Computed values

trigonal CaMn$_2$As$_2$ (P$\bar{3}$m1, no. 164)
functional: r²SCAN
root-mean-square displacement of Ca along one axis at 298 K: 0.096 angstrom
root-mean-square displacement of Mn along one axis at 298 K: 0.093 angstrom
root-mean-square displacement of As along one axis at 298 K: 0.086 angstrom